Formula; Symmetry; Case; Method; Remark; Result
Cl-covered Si(001)-2×1, with one C atom just under the site; -; "reaction GeH4(g) + Cl* → H* + GeH3Cl(g) (exchange with a surface group; the two bonds swap partners) at a surface Si atom, 2.36 nm² cell"; r²SCAN+rVV10; not checked against measurements; "E_a from the adsorbed state 1.57 eV; energy of the transition state above the separated reactants 1.43 eV; backward barrier from the adsorbed products 1.45 eV; overall activation energy, largest rise from any state to a later one, with desorption included 1.57 eV"
Au(111) (clean surface); -; ordered monolayer of the carboxylic acid C5H10O2 (R-COOH → RCOO* + ½ H2, R = butyl); r²SCAN+rVV10 on rev-vdW-DF2 geometries; "this kind of calculation missed its lab check; without the herringbone reconstruction"; packing density with the lowest energy per molecule among 3.92, 4.58 and 5.49 5.49 molecules/nm²
gaseous Ni(iPr-amd)⁺; -; triplet, cation of: (N,N'-diisopropylacetamidinato)nickel; ωB97M-V//ωB97X-D3(BJ); the singlet is spin-contaminated, so the true gap is probably about twice this; singlet–triplet electronic energy gap (E_S − E_T) 0.31 eV
HfO2 (amorphous) on MoS2 (monolayer); -; "O atom (bonded to 1 H at 0.96 Å and 3 Hf at 2.17 to 2.61 Å; 1.3 Å into the amorphous HfO2 from the interface) in a stack"; HSE06 on HSE06+D3(BJ) geometries; one small model of the interface; ground-state O partial charge from intrinsic atomic orbitals -0.79 e
the reaction CH2NH2* → CH2* + NH2* on Si-terminated C54-TiSi2(111); -; -; r²SCAN+rVV10//rev-vdW-DF2; not checked against measurements; reaction energy at infinite separation of the adsorbed species -0.63 eV
sapphire (Al2O3); -; vanadium on the aluminum site; r²SCAN with HSE06 band edges; this method missed its lab check on levels; "zero-phonon line energy E_ZPL for capture of an electron by the defect with charge +1 5.05 eV; relaxation energy for electron capture in charge state +1 1.14 eV; average phonon energy for electron capture in charge state +1 95 meV; lower-bound Huang-Rhys factor for capture of an electron by the defect with charge +1 12.0; classical barrier height E_b for radiationless electron capture at defect charge +1 3.36 eV; spectral width of the emission at T = 300 K (e⁻ capture, initial q = +1) 0.79 eV"
indium gallium oxide (amorphous, 1 In per 1 Ga); -; "11 non-hydroxyl O atoms (those within 4 Å of the defect) at interstitial H (charge +1; as a hydroxyl; nearest metals Ga at 2.5 Å, Ga at 2.6 Å, In at 2.7 Å, In at 3.0 Å and In at 3.0 Å)"; r2SCAN meta-GGA; "not checked against measurements; a learned potential made the glass; without the cell's charged background, about 0.2 eV higher per unit of positive charge"; mean initial-state ΔE_B(O 1s) relative to the same atoms with no defect 0.19 eV
2×1-reconstructed (100) face of silicon with each row consisting of identically oriented OH–Si–Si–H dimers; -; band of the symmetric C-H stretch of CH3 bonded to N (3 modes per cell) at the reacting site after the step O-H* + Hf(NEtMe)4 → O-Hf(NEtMe)3* + HNEtMe, 1.2 nm² supercell; DFT (PBEsol); the product may have lower forms; average length of the stretching bonds 1.111 Å
Ga/Nb co-doped tetragonal Hf0.5Zr0.5O2 (P42/nmc) with 12.5% Ga and 12.5% Nb on the cation sites; -; zero pressure, one Hf12Zr12Ga4Nb4O64 SQS; DFT-LDA; "not checked against measurements; the tetragonal cell is distorted, and is tetragonal only on average"; "short lattice constant of the pseudocubic cell 4.977 Å; intermediate edge length of the pseudocubic cell 4.993 Å; maximum pseudocubic lattice parameter 5.160 Å"
Ru(0001) with a terrace F coverage of 1.0 nm⁻²; -; etch step *RuO3 + *F → RuO3F(g) (the Ru is an adatom, and takes F from the terrace), surface unit cell of 1.01 nm²; rev-vdW-DF2//r²SCAN+rVV10; "not checked against measurements; a structure isn't fully relaxed; its electronic state is in doubt; other bonds change too"; reaction energy to the adsorbed products, before desorption 0.25 eV
AsNb; I41md, #109; freestanding 1.77-nm-thick (001)-oriented thin film, 12-atomic-layer slab, asymmetric termination, ordered F adsorption on the Nb-terminated top side at a coverage of 8.3 × 10¹⁴ atoms/cm²; PBEsol on rescaled r²SCAN geometries; this method missed its lab check on elements' work functions; work function Φ averaged over both faces 5.38 eV
the aqueous cleavage of the Si-N bond of Si(OH)2-NH in the ring Si(OH)2NH(SiH2NH) (a cluster model of silicon nitride) by HF; -; 3 further explicit waters, etchant at 1 mol/L, an alternative to the lowest path found, associative path; LC-ωPBE-D3(BJ)/SMD//B3LYP-D4; "this method missed its lab check; ωB97M-V's Si-N barriers are far below those from measured etch rates"; ΔG‡ at 25 °C (maximum rise in G from the reactants or any prior minimum) 25.6 kJ mol⁻¹
RhSi; Pnma, #62; H_i migration; r²SCAN+rVV10 on rescaled r²SCAN geometries; not checked against measurements; "classical migration barrier in the [010] direction (no zero-point correction) 0.43 eV; ZPE-corrected migration barrier in the [010] direction (ZPE from r2SCAN) 0.46 eV"
the reaction Rh(CH2CHCH)(CO)2* → Rh(CO)2* + CH2CHCH* on Rh(111) precovered with 9.9 O per nm²; -; 1.01 nm² cell; RPBE//rev-vdW-DF2; "this method puts whole depositions too far uphill; the layer rearranges into a higher form than its reference, and a lower one may exist; the search may have missed a lower arrangement of the layer"; reaction energy at infinite separation of the adsorbed species -0.27 eV
tetragonal (P42/nmc) ZrO2 with Ca on 3.12% of the cation sites and compensating vacancies on 1.56% of the O sites; -; clamped to the polar phase's (001) plane at -3% biaxial strain, in its own lowest orientation, one quasi-random Zr31CaO63 cell; DFT-LDA; not checked against measurements; "short lattice constant of the pseudocubic cell 4.869 Å; intermediate edge length of the pseudocubic cell 5.058 Å; maximum pseudocubic lattice parameter 5.148 Å"
dissociation of adsorbed cyclo[CH2CH2CHCHCH] into adsorbed CpH and H on the Hf/N-terminated HfN(100) surface; -; -; RPBE//rev-vdW-DF2; the program warned about an electronic state; transition-state energy relative to the adsorbed reactant 1.00 eV
glassy LaAlO3; -; reaction La-O + H2O → La-OH + H-O of one molecule with one La-O bond, a single bond of length 2.5 Å selected for low TS energy, target La bound to 6 O, departing O bound to 1 Al plus 3 La at 91°, 111° and 141° from the bond; PBE0-D3(BJ) on r²SCAN+rVV10 geometries; "a learned potential made the glass; the attacked bond doesn't fully break"; "calculated band gap E_g at Γ for the transition structure 6.18 eV; calculated E_g(Γ) of the product cell 6.13 eV"
splitting of Al(C2H5)3* into Al(C2H5)2* and C2H5* on the aluminum-terminated (001) face of theta-CuAl2 after preadsorption of 21.9 copper atoms per square nanometer; -; 1.46 nm² surface supercell; r²SCAN+rVV10//rev-vdW-DF2; "the same calculation in rev-vdW-DF2 missed its lab check on clean surfaces' barriers; the layer has a lower arrangement that the search missed; the surface itself rearranges; counts from the reactant's rearranged layer; the layer is metastable"; "E_a,app (from the gas-phase reactant) -2.11 eV; change in transition-state energy from the clean surface, with both energies relative to the gas -0.82 eV"
adsorbed H2 on bare Co(0001); -; intact molecule, surface coverage 1.19 nm^-2; r²SCAN+rVV10; "partly dissociated, with a bond stretched by over 18%; at best metastable, as a reacted form is lower in r2SCAN+rVV10"; "slab deformation energy 0.06 eV; deformation energy of the adsorbate 0.26 eV; adsorbate-slab interaction energy, excluding deformation energies -0.65 eV; nonlocal dispersion contribution to the adsorption energy -0.07 eV; zero-point energy change upon adsorption (ΔZPE) 0.08 eV; highest adsorbate harmonic frequency 2583 cm^-1"
ScOs3B4; Cmcm; r2SCAN structure, axes a < c < b; r²SCAN + spin-orbit coupling + Boltzmann transport with a constant relaxation time; "the same calculation in r2SCAN missed its lab check on Hall coefficients for a constant mean free path; the mean Hall coefficient's sign depends on the scattering that is assumed; so anisotropic that a polycrystal's value can lie far from the mean; numerically unsure, as it hardly conducts in one direction"; "ordinary low-field Hall coefficient R_H for B ∥ a at 295 K (negative for electrons) 4.83 ×10⁻¹⁰ m³/C; ordinary Hall coefficient R_0 at 295 K in a weak field parallel to b (negative for electron-like carriers) -0.187 ×10⁻¹⁰ m³/C; low-field ordinary Hall coefficient R_H at 295 K for B ∥ c -9.84 ×10⁻¹⁰ m³/C; 295 K ordinary Hall coeff. (low field, avg. over directions, − for electrons, + for holes) -1.73 ×10⁻¹⁰ m³/C"
Al adatom on freestanding monolayer 1T-HfSe2; -; -; r²SCAN+rVV10; "depends on the cell's size; not checked against measurements"; formation energy of the neutral defect relative to bulk fcc Al 1.43 eV
NiSiY; Pnma, #62; structure optimized with r2SCAN, axes chosen so that c > a > b; HSE06 + Boltzmann transport with a constant mean free path; "the same calculation in r2SCAN missed its lab check; so anisotropic that a polycrystal's value can lie far from the mean"; "ordinary low-field Hall coefficient R_H for B ∥ a at 295 K (negative for electrons) 4.60 ×10⁻¹⁰ m³/C; ordinary Hall coefficient R_0 at 295 K in a weak field parallel to b (negative for electron-like carriers) -1.27 ×10⁻¹⁰ m³/C; low-field ordinary Hall coefficient R_H at 295 K for B ∥ c 3.12 ×10⁻¹⁰ m³/C; 295 K ordinary Hall coeff. (low field, avg. over directions, − for electrons, + for holes) 2.15 ×10⁻¹⁰ m³/C"
reaction Ti(NH3)CpCl2* → Ti(HCl)(NH2)CpCl* on N/Ti-terminated TiN(100); -; -; harmonic transition-state theory on rev-vdW-DF2; "this method missed its lab check on barriers; only an estimate, as no saddle converged"; "log10(k_1/s⁻¹), forward step, T = 200 °C -13.5; log10(k_1/s⁻¹), forward step, T = 300 °C -8.7; log10(k_1/s⁻¹), forward step, T = 400 °C -5.3"
SiMe2(NMe2)2 adsorbed on amorphous Si2N2O with 1.7 NH2, 3.4 OH and 3.4 NH per nm²; -; coverage 0.85 per nm², intact; rev-vdW-DF2//r²SCAN+rVV10; "not checked against measurements; one small patch, and a learned potential made the glass; the surface is metastable, as it has a lower form"; adsorption energy (negative if bound) -0.77 eV
InGaZnO4; P2/m; Mn on Ga's site, Ga and Zn ordered in rows, charge +1, spin 3/2, about Cs symmetry, nucleus: Zn with 4 O at 1.96 to 2.04 Å, 3.36 Å from the atom with the most spin, mean of 2 alike; HSE06 hybrid DFT; -; "⁶⁷Zn quadrupolar coupling constant C_Q 12.4 MHz; EFG asymmetry parameter η 0.74; integrated spin magnetization in the atom's Voronoi volume 0.001 electrons; atomic s spin population ρ_s (PAW sphere) 0.002 electrons; integrated p spin density inside the atomic PAW sphere 0.002 electrons; atomic d spin population ρ_d (PAW sphere) -0.002 electrons"
C; Fd-3m, #227; complex formed by an oxygen substitutional and an oxygen substitutional, ground-state structure at each charge state q; DD-r²SCAN; -; "min eig(P_ij), elastic dipole tensor, q = +2, E_F − E_VBM = 0 (positive for expansion) -2.0 eV; elastic dipole tensor, middle principal component, q = +2, E_F at VBM, positive if the defect expands the lattice -2.0 eV; largest elastic dipole eigenvalue at charge +2, Fermi energy at the valence-band maximum (positive if the lattice expands) 27.7 eV"
AlAs; F-43m, #216; 1/2[1-10](111) slip, shuffle-type slip, interplanar direction extended by 3%, energy counted with the work against the fixed normal stress; HSE06 on r²SCAN geometries; not checked against measurements; unstable stacking fault energy γ_usf with relaxation only normal to the slip plane 1242 mJ/m²
reactant complex of the gas-phase reaction HfCpCl3 + HOSiH2OSiH2OH → Hf(OSiH2OSiH2OH)Cl3 + CpH; -; "singlet; second reactant: a molecular model of a pair of neighbouring silanols; surface modeled: silica"; ωB97X-D3(BJ); -; "S_rel (298 K, 1 bar, separated reactants as zero) -233.6 J/(mol K); d(Hf–O) of the additional bond between the reactants 2.34 Å; Hf-O Mayer bond order (extra bond between the reactants) 0.34; Hirshfeld charge of the first reactant fragment -0.21 e"
clean m-ZrO2(-111); -; reaction Zr* + Hhfac(g) → Zr(hfac)* + H* (on O) at a top Zr atom (originally bonded to 6 O), surface unit cell of 1.33 nm²; RPBE//r²SCAN+rVV10; not checked against measurements; ligand uptake energy (negative = exothermic) -0.78 eV
the gas-phase dissociative electron attachment e⁻ + Mn2(CO)10 → Mn(CO)5⁻ + Mn(CO)5; -; -; PBE0-D3(BJ)//ωB97X-D3(BJ); not checked against measurements; reaction threshold energy from thermochemistry at 0 K -0.89 eV
sulfur–chromium neutral-atom pair in isolation; -; for the lowest-energy unrestricted determinant found; scalar-relativistic ωB97M-V; unlike r2SCAN's; "N_α − N_β at R = 1.5 Å 2; N_α − N_β at R = 1.6 Å 2"
TiC(100) (clean surface); -; "reaction BuSH → C4H9S* + H* (by C-H scission; BuSH = butanethiol), 1.21 nm² surface unit cell"; rev-vdW-DF2//r²SCAN+rVV10; not checked against measurements; reaction energy before product desorption, relative to the separated reactants 0.14 eV